Simulation summary

* MgCu5Zn2 [Immm]: r2SCAN volume 13.0 Å³ per atom
* FeIr3Al4 [I4/mmm, tetragonal]: r2SCAN volume 12.9 Å³ per atom
* C8H7BF4O2Si [P-1, triclinic]: r2SCAN+rVV10 mean Bader basin volume (H) 6.2 Å³, mean Bader basin volume (Si) 4.3 Å³, mean Bader basin volume (B) 2.1 Å³, mean Bader basin volume (C) 10.7 Å³, mean Bader basin volume (O) 18.8 Å³, mean Bader basin volume (F) 16.0 Å³
* W2Rh3B5 [Imm2]: r2SCAN states at the Fermi level per eV per atom of its element (W 5d) 0.53, states at the Fermi level per eV per atom of its element (Rh 4d) 0.59, states at the Fermi level per eV per atom of its element (B 2p) 0.10
* Ti3AgN [Pm-3m, cubic]: r2SCAN field gradient Vzz (Ti) -7.72 ×10²¹ V/m², field gradient's asymmetry (Ti) 0.01, quadrupole coupling size (Ti) 46.1 MHz, highest NQR line (Ti) 9.88 MHz, field gradient Vzz (Ag) -0.35 ×10²¹ V/m², field gradient's asymmetry (Ag) 0.00
* La12ZnSn3 [P4/mmm, tetragonal]: r2SCAN plasma frequency 3.15 eV, rms Fermi velocity 3.06 ×10⁵ m/s, resistivity times mean free path 16.8 ×10⁻¹⁶ Ω m², lowest plasma frequency 2.90 eV, highest plasma frequency 3.26 eV, resistivity times mean free path along best axis 15.7 ×10⁻¹⁶ Ω m²
* La2AuSb4 [P-4m2, tetragonal]: r2SCAN+rVV10 states at the Fermi level 0.43 per eV per atom
* VBr3 [C2/c, monoclinic]: HSE06 theoretical band gap 2.58 eV
* KCo2Se3 [P21/m]: r2SCAN energy above hull 49 meV/atom, cohesive energy 3.56 eV/atom, density 4.95 g/cm³
* C17H11ClO2 [P21, monoclinic]: r2SCAN+rVV10 elastic constant (C11) 23.7 GPa, elastic constant (C12) 7.9 GPa, elastic constant (C13) 6.4 GPa, elastic constant (C22) 17.0 GPa, elastic constant (C23) 7.9 GPa, elastic constant (C33) 21.3 GPa
* CaAu3Bi [Cmcm, orthorhombic]: r2SCAN absorption of a small sphere in water (400 to 700 nm) 22 μm²/μm³, absorption of a small sphere in water (700 to 1350 nm) 4.8 μm²/μm³
* Ag2MnCl6 [P21/c, monoclinic]: r2SCAN+U net moment 0.33 μB per atom
* Ti3Ta2Al2 [R-3m, rhombohedral]: r2SCAN mean Bader basin volume (Ti) 12.2 Å³, mean Bader basin volume (Ta) 22.0 Å³, mean Bader basin volume (Al) 19.2 Å³
* RbSrZnCl5 [C2/c, monoclinic]: r2SCAN+rVV10 electrons per atom (filled shells, Rb 4p) 6.0, band centre from the valence band top (filled shells, Rb 4p) -8.19 eV, electrons per atom (filled shells, Zn 3d) 10, band centre from the valence band top (filled shells, Zn 3d) -4.58 eV, electrons per atom (filled shells, Cl 3p) 5.8, band centre from the valence band top (filled shells, Cl 3p) -0.90 eV
* La4SbP3 [Pmmm]: r2SCAN+rVV10 colour CIELAB (L*) 63, colour CIELAB (a*) 3, colour CIELAB (b*) -3, colour CIELAB (C*) 5
* Al4SnO7 [Pmn21, orthorhombic]: r2SCAN with spin–orbit coupling r2SCAN gap with the coupling 3.95 eV